Relaxed structures from a DFT study of SiH2I2 adsorbed on bare wurtzite ZnO(10-10)

They can include metastable forms and reference structures, such as a clean host or a free molecule. Learned potentials proposed many of the starting structures, and made any amorphous part.

A slab (H2I2O64SiZn64), relaxed in r2SCAN+rVV10 with the first 64 atoms held:
133
Lattice="12.9027 0 0 0 10.3924 0 0 0 30" pbc="T T F"
O 1.611 1.972 5
O 4.837 1.972 5
O 8.062 1.972 5
O 11.288 1.972 5
O 1.611 7.168 5
O 4.837 7.168 5
O 8.062 7.168 5
O 11.288 7.168 5
Zn 1.607 0.163 5.344
Zn 4.833 0.163 5.344
Zn 8.059 0.163 5.344
Zn 11.284 0.163 5.344
Zn 1.607 5.359 5.344
Zn 4.833 5.359 5.344
Zn 8.059 5.359 5.344
Zn 11.284 5.359 5.344
Zn 3.224 2.578 5.815
Zn 6.45 2.578 5.815
Zn 9.675 2.578 5.815
Zn 12.901 2.578 5.815
Zn 3.224 7.774 5.815
Zn 6.45 7.774 5.815
Zn 9.675 7.774 5.815
Zn 12.901 7.774 5.815
O 3.22 4.541 5.964
O 6.446 4.541 5.964
O 9.671 4.541 5.964
O 12.897 4.541 5.964
O 3.22 9.737 5.964
O 6.446 9.737 5.964
O 9.671 9.737 5.964
O 12.897 9.737 5.964
O 0.003 1.941 7.765
O 3.228 1.941 7.765
O 6.454 1.941 7.765
O 9.68 1.941 7.765
O 0.003 7.137 7.765
O 3.228 7.137 7.765
O 6.454 7.137 7.765
O 9.68 7.137 7.765
Zn -0.001 5.179 7.878
Zn 3.225 5.179 7.878
Zn 6.45 5.179 7.878
Zn 9.676 5.179 7.878
Zn -0.001 10.376 7.878
Zn 3.225 10.376 7.878
Zn 6.45 10.376 7.878
Zn 9.676 10.376 7.878
Zn 1.616 2.556 8.675
Zn 4.841 2.556 8.675
Zn 8.067 2.556 8.675
Zn 11.293 2.556 8.675
Zn 1.616 7.752 8.675
Zn 4.841 7.752 8.675
Zn 8.067 7.752 8.675
Zn 11.293 7.752 8.675
O 1.612 4.53 8.758
O 4.838 4.53 8.758
O 8.064 4.53 8.758
O 11.289 4.53 8.758
O 1.612 9.726 8.758
O 4.838 9.726 8.758
O 8.064 9.726 8.758
O 11.289 9.726 8.758
O 1.608 7.124 10.54
Zn 11.253 0.002 10.609
O 4.84 1.949 10.553
O 8.047 1.946 10.59
O 1.609 1.952 10.555
O 11.319 1.975 10.595
Zn 4.854 5.146 10.639
Zn 11.29 5.142 10.642
Zn 1.597 5.164 10.613
O 4.841 7.12 10.568
O 8.071 7.129 10.566
O 11.287 7.116 10.555
Zn 1.625 10.379 10.618
Zn 4.873 10.374 10.615
Zn 8.059 10.36 10.646
Zn 8.064 5.147 10.651
Zn 0.004 7.791 11.411
Zn 6.454 7.778 11.448
O 3.245 9.692 11.446
Zn 0.053 2.572 11.54
Zn 3.221 2.608 11.459
Zn 6.415 2.561 11.529
Zn 9.674 2.581 11.464
Zn 3.21 7.738 11.453
Zn 9.687 7.777 11.454
O 12.884 9.751 11.462
O 0.017 4.542 11.582
O 6.453 4.525 11.557
O 9.685 4.542 11.569
O 3.201 4.579 11.551
O 6.454 9.741 11.571
O 9.678 9.742 11.558
O 3.255 1.915 13.254
O 6.466 7.089 13.349
O 0.056 7.205 13.3
Zn 3.395 10.33 13.302
Zn 12.769 10.339 13.338
O 9.702 1.954 13.393
Zn 3.253 5.186 13.424
Zn 12.878 5.243 13.426
O 9.691 7.131 13.371
O 3.144 7.177 13.391
O 0.045 1.953 13.455
O 6.373 1.964 13.457
Zn 6.44 5.108 13.513
Zn 9.678 5.162 13.52
Zn 6.447 10.387 13.534
Zn 9.676 10.369 13.512
Zn 8.041 2.717 13.996
Zn 11.323 2.781 14.013
Zn 4.84 7.86 13.97
Zn 8.06 7.945 13.966
Zn 11.319 7.898 14.028
O 1.626 9.998 14.113
Zn 1.599 8.088 14.174
Zn 4.713 2.68 14.307
O 8.072 4.537 14.324
O 4.798 4.568 14.306
O 11.333 4.604 14.336
O 4.852 9.675 14.307
O 11.283 9.729 14.327
O 8.066 9.754 14.319
Zn 1.702 1.684 14.437
O 1.602 4.784 14.515
Si 1.639 5.001 16.113
I 3.17 1.954 16.551
I 0.726 7.367 16.64
H 2.985 5.168 16.677
H 0.682 4.185 16.876

A slab (H2I2O64SiZn64), relaxed in r2SCAN+rVV10 with the first 64 atoms held:
133
Lattice="12.9027 0 0 0 10.3924 0 0 0 30" pbc="T T F"
O 1.611 1.972 5
O 4.837 1.972 5
O 8.062 1.972 5
O 11.288 1.972 5
O 1.611 7.168 5
O 4.837 7.168 5
O 8.062 7.168 5
O 11.288 7.168 5
Zn 1.607 0.163 5.344
Zn 4.833 0.163 5.344
Zn 8.059 0.163 5.344
Zn 11.284 0.163 5.344
Zn 1.607 5.359 5.344
Zn 4.833 5.359 5.344
Zn 8.059 5.359 5.344
Zn 11.284 5.359 5.344
Zn 3.224 2.578 5.815
Zn 6.45 2.578 5.815
Zn 9.675 2.578 5.815
Zn 12.901 2.578 5.815
Zn 3.224 7.774 5.815
Zn 6.45 7.774 5.815
Zn 9.675 7.774 5.815
Zn 12.901 7.774 5.815
O 3.22 4.541 5.964
O 6.446 4.541 5.964
O 9.671 4.541 5.964
O 12.897 4.541 5.964
O 3.22 9.737 5.964
O 6.446 9.737 5.964
O 9.671 9.737 5.964
O 12.897 9.737 5.964
O 0.003 1.941 7.765
O 3.228 1.941 7.765
O 6.454 1.941 7.765
O 9.68 1.941 7.765
O 0.003 7.137 7.765
O 3.228 7.137 7.765
O 6.454 7.137 7.765
O 9.68 7.137 7.765
Zn -0.001 5.179 7.878
Zn 3.225 5.179 7.878
Zn 6.45 5.179 7.878
Zn 9.676 5.179 7.878
Zn -0.001 10.376 7.878
Zn 3.225 10.376 7.878
Zn 6.45 10.376 7.878
Zn 9.676 10.376 7.878
Zn 1.616 2.556 8.675
Zn 4.841 2.556 8.675
Zn 8.067 2.556 8.675
Zn 11.293 2.556 8.675
Zn 1.616 7.752 8.675
Zn 4.841 7.752 8.675
Zn 8.067 7.752 8.675
Zn 11.293 7.752 8.675
O 1.612 4.53 8.758
O 4.838 4.53 8.758
O 8.064 4.53 8.758
O 11.289 4.53 8.758
O 1.612 9.726 8.758
O 4.838 9.726 8.758
O 8.064 9.726 8.758
O 11.289 9.726 8.758
O 1.609 1.935 10.563
O 4.85 1.936 10.565
O 8.066 1.931 10.555
O 11.28 1.939 10.565
Zn 1.615 5.153 10.642
Zn 4.835 5.153 10.639
Zn 8.059 5.152 10.64
Zn 11.296 5.152 10.638
O 1.617 7.129 10.56
O 4.838 7.129 10.558
O 8.06 7.129 10.557
O 11.298 7.128 10.557
Zn 1.616 10.353 10.642
Zn 4.845 10.356 10.645
Zn 8.058 10.355 10.636
Zn 11.295 10.362 10.632
Zn 3.231 2.579 11.437
Zn 12.894 2.583 11.446
Zn 0.005 7.777 11.437
Zn 3.229 7.78 11.44
Zn 6.449 7.78 11.438
Zn 9.678 7.763 11.428
Zn 6.471 2.578 11.469
Zn 9.66 2.591 11.462
O 6.445 4.538 11.541
O 9.681 4.548 11.537
O 9.681 9.725 11.532
O 0.003 4.54 11.554
O 3.224 4.538 11.555
O 3.228 9.738 11.557
O 6.456 9.738 11.566
O 12.901 9.736 11.555
O 6.447 7.136 13.348
O 9.684 7.133 13.342
O 3.223 1.944 13.354
O 12.894 1.946 13.361
O 6.474 1.952 13.37
O 9.651 1.951 13.353
O 0.002 7.139 13.353
O 3.23 7.142 13.355
Zn 9.673 10.38 13.432
Zn 3.229 5.175 13.503
Zn 6.451 5.161 13.483
Zn 9.675 5.155 13.482
Zn 12.896 5.169 13.501
Zn 0.004 10.377 13.492
Zn 3.23 10.374 13.507
Zn 6.471 10.385 13.517
Zn 11.289 7.956 13.949
Zn 11.27 2.737 14.019
Zn 1.61 2.768 13.965
Zn 4.848 2.755 13.962
Zn 8.065 7.94 13.954
Zn 1.617 7.958 13.968
Zn 4.843 7.966 13.967
Zn 8.065 2.716 14.199
O 1.611 4.576 14.32
O 4.839 4.564 14.32
O 8.062 4.582 14.287
O 11.287 4.559 14.317
O 1.61 9.767 14.323
O 4.849 9.774 14.325
O 8.094 9.751 14.322
O 11.28 9.769 14.318
H 11.003 1.504 15.774
H 9.836 9.746 16.468
Si 10.203 0.739 16.765
I 8.076 2.025 16.912
I 11.406 0.867 18.87
